DFT results

Rb3Bi (space group Fm-3m), under 2 GPa pressure
functional: GW (G₀W₀@PBE)
calculated band gap: 1.1 eV